DFT results

GGA-PBEsol predicts that Ba2HFBr2 in P-4m2 has a hole effective mass (harmonic mean over directions) of 1.874 m_e, an arithmetic mean of the Voigt and Reuss shear moduli of 18.68 GPa, a Young's modulus E in the Hill approximation of 48.37 GPa, a C11 of 67.48 GPa and a C12 of 24.61 GPa.

rVV10 gives Bi2OS2 in C2/m a formation energy from the elements of -0.76 eV/atom.

MACE-MPA-0 (machine-learned potential) predicts that LaAg2Al2 in No. 139 has a mean atomic volume of 21.9 Å³/atom.

MACE-MPA-0 (machine-learned potential) predicts that WNi3 in No. 194 has a bulk elastic modulus of 216 GPa.